DFT results

| Compound | Symmetry | Case | Method | Remark | Result |
|---|---|---|---|---|---|
| TiSe2 | R-3m, #166 | - | rev-vdW-DF2 | - | D(E) averaged from about 0.4 eV below to about 0.4 eV above EF 0.374 states/eV per atom |
| Fe6Sc2N | P4/mmm | - | PBEsol+DMFT | - | calculated Eg 0.00 eV |
| GaLaSe2 | Pmn2_1, #31 | - | DFT (r2SCAN) | - | cell parameter a 4.331 angstrom; lattice parameter b 7.821 angstrom; c-axis length 5.911 angstrom; ρ 6.079 g/cc; mean NN distance 2.732 angstrom; avg. NN distance (Se) 2.687 angstrom |
| Pt8CeLa | P4/mmm, #123 | m/n superlattice, m = 1, n = 1 | SevenNet-l3i5 (machine-learned potential) | - | K0 165 GPa |
| Ba3SSe2 | P-3m1, #164 | - | SOGGA11-X | - | calculated Eg 4.56 eV |
| Ni2CoMn | P4/mmm, #123 | - | RPA@PBEsol | doubtful: it includes the strain energy of another functional's geometry | ΔEf 0.01 eV atom⁻¹ |
| ordered PtPdSi0.5Ge0.5 | P4/nmm, #129 | m/n superlattice, m = 2, n = 2 | PET-OMat-S (machine-learned potential) | - | mean atomic volume 15.8 Å³/atom |
| TiVB2 | Pmc21 | 1 + 1 superlattice | DFT (r2SCAN) | - | mean atomic volume 9.8 Å³/atom |